compound & case & functional & remark & A$_{iso}$(⁶⁹Ga) [MHz] & b(⁶⁹Ga) (axial hf term, A∥ = a + 2b) [MHz] \\
\hline
Ga1 N1 & Sc dopant on a Ga site neighboring interstitial N, charge +2, spin 1/2, about Cs symmetry, nucleus: Ga with 4 N at 1.92 to 1.97 Å, 4.68 Å from the atom with the most spin, mean of 2 alike & DFT-HSE06 & the isotropic part lacks core polarization & 3.69 & 0.76 \\
Ga1 P1 & O dopant on a P site neighboring a Si dopant on a Ga site, charge -1, spin 1/2, about C1 symmetry, nucleus: Ga with 4 P at 2.37 to 2.39 Å, 4.25 Å from the atom with the most spin & PBEsol on HSE06 geometries & this charge is never the stable one; the isotropic part lacks core polarization & 164 & 3.69 \\
monoclinic Ga$_{2}$O$_{3}$ & Fe dopant on a Ga site neighboring a Zr dopant on a Ga site, charge +1, spin 5/2, on the Ga site with 6 O at a mean 2.00 Å and the Ga site with 6 O at a mean 2.00 Å, about C1 symmetry, nucleus: Ga with 4 O at 1.83 to 1.86 Å, 3.29 Å from the atom with the most spin & DD-PBE0 on HSE06 geometries & the isotropic part lacks core polarization & 5.25 & 0.82 \\